Formula & Space group & System & Theory & Result \\
\hline
cadmium zinc telluride Cd2Zn5Te7 & R3m & - & DFT (LDA) & theoretical energy band gap 0.64 eV \\
intermetallic HfTiIn & P4/nmm & on the lattice of HfZrIn & DFT-r2SCAN & average nearest-neighbor distance 2.978 Å; ⟨d⟩ from the Ti site to its 9 NNs 3.086 Å \\
Ga7P6Sb & R3m & - & r2SCAN+D4 & average volume per atom 21.1 A^3/atom \\
calcium magnesium oxide Ca2MgO3 & Immm & at 3 GPa & DFT-r2SCAN & lowest optical-branch frequency at the BZ center (negative for an imaginary mode) 73.33 cm⁻¹; one-third of the trace of the high-frequency dielectric tensor 3.442; zero-frequency electronic refractive index (directional average) 1.855 \\